Calculated properties

At the rMS-RPBEl level, orthorhombic MgY2Co2 (space group Immm) (at 1.5 GPa) shows an electronic DOS in a window of about ±0.2 eV centered on the Fermi energy of 0.533 states/eV per atom. At the SevenNet-0 (machine-learned potential) level, tetragonal CdCuOS (space group P4/nmm) shows a minimum optical phonon frequency ω_min at the Γ point (imaginary modes negative) of 39.20 cm⁻¹. In experiments on NaNO2 (Imm2), the formation enthalpy is -359 kJ/mol (rhombic, 298 K). According to LDA, ferroelectric sodium nitrite has an E_form of -1.14 eV per atom. According to r²SCAN, hexagonal WMoRh6 (space group P-6m2) has a volume per atom of 14.0 A^3/atom.